DFT results

Janus SnSSe [P3m1], sheet, 3 layers | LDA | computed minimum direct band gap: 0.916 eV
(112̄0)-oriented ordered AlP₀.₅As₀.₂₅Sb₀.₂₅ surface [R3m], 4.1 Å thick film | HSE06 | computed minimum direct band gap: 2.693 eV